Mn2Ca3Si3O12 in I4_1/a, at 600 K / r2SCAN+U / phonon frequency below which 50% of the heat is carried: 65 cm^-1 / phonon frequency below which 90% of the heat is carried: 324 cm^-1
MgCl2·2H2O in C2/m / r2SCAN+rVV10 / constant-volume specific heat capacity at 298 K: 1.10 J g⁻¹ K⁻¹
elpasolite YNaRb2F6, n-type carriers / r2SCAN+SOC / thermopower S with 1e+18 carriers/cm³ at 300 K: -407 μV K⁻¹ / thermopower S with 1e+19 carriers/cm³ at 300 K: -216 μV K⁻¹ / thermopower S with 1e+20 carriers/cm³ at 300 K: -70 μV K⁻¹
ZnSrOS in P6_3mc, at 300 K / DFT-r2SCAN / phonon frequency below which 50% of the heat is carried: 59 cm^-1 / phonon frequency below which 90% of the heat is carried: 144 cm^-1
Ge4TeSe3 in R3m, Se 3d5/2 core level / DFT-HSE06 / EB referred to the valence-band maximum (VBM): 53.62 eV
VSrHO2 in P4/mmm / DFT-r2SCAN / Sr RMS displacement per axis at 0 K: 0.039 angstrom / V RMS displacement per axis at 0 K: 0.037 angstrom / O RMS displacement per axis at 0 K: 0.057 angstrom / H RMS displacement per axis at 0 K: 0.137 angstrom
SnZnCu2S4 in Pmn2_1, S 2p3/2 / DFT-HSE06 / EB referred to the valence-band maximum (VBM): 161.38 eV
TiCa2O4 in Pnma, at 300 K / DFT-r2SCAN / median free path of the heat carriers: 36 nm / median group velocity of heat-carrying phonons: 3.5 km/s / median phonon lifetime (heat-carrying modes): 8.9 ps